Simulation summary

formula & case & method & isotropic ¹⁷O hyperfine coupling a [MHz] & axial ¹⁷O hyperfine coupling b (A∥ = a + 2b) [MHz] & quadrupole coupling eQVzz/h of ¹⁷O [MHz] & field-gradient asymmetry η & net spin on the atom (in its Voronoi cell) [electrons] & net p spin on the atom (in its PAW sphere) [electrons] \\
\hline
baddeleyite-type hafnium oxide & Mo-on-Hf substitution (MoHf), charge +1, spin 1/2, about C1 symmetry, nucleus: O with 1 Mo at 1.93 Å and 2 Hf at 2.13 to 2.21 Å, 1.93 Å from the atom with the most spin & HSE06 & 0.26 & -6.94 & -3.19 & 0.43 & 0.032 & 0.013 \\